Computed values

formula  space group  system  method  remark  result
Ga2Pd5YLa  P4/mmm, no. 123  cadmium replacing gallium, substitution level 1/8  DFT-PBEsol  -  electronic density of states near the Fermi level (within about 0.4 eV) 0.514 states/eV per atom
SnCu2MgTe4  I-42m, no. 121  niobium replacing tin, substitution level 1/4  DFT-HSE06  doubtful: it includes the strain energy of another functional's geometry  ΔE_sub 0.70 eV
InRh8  I4/mmm, no. 139  -  DFT-PBEsol  -  C33 392.6 GPa; C44 147.0 GPa; νH 0.294; polycrystalline longitudinal sound velocity 5.842 km/s; transverse sound velocity vt of the polycrystalline aggregate 3.153 km/s; Debye temperature from elastic constants 433.3 K
CuRhV6  Pm-3, no. 200  neutral rhodium-site vacancy, calculated in a cell of 32 atoms  BLYP  -  electronic density of states near the Fermi level (within about 0.4 eV) 1.240 states/eV per atom
MnZr4  I4/m, no. 87  (110) surface, 11.0 Å slab  DFT-PBEsol  -  work function φ 3.73 eV
NiMo2W3  Amm2, no. 38  (010) surface, 9.7 Å slab  DFT-HSE06  doubtful: it includes the strain energy of another functional's geometry  surface energy 3.41 J/m²
WMo3Se7Te  Pm  neutral Mo vacancy (next to 6 Se), 24-atom cell, from the pure elements  HSE06+D3(BJ)  doubtful: it includes the strain energy of another functional's geometry  formation energy E_f 5.85 eV
Ti2NbP  Cmcm  -  rev-vdW-DF2  -  volume 15.5 Å3/atom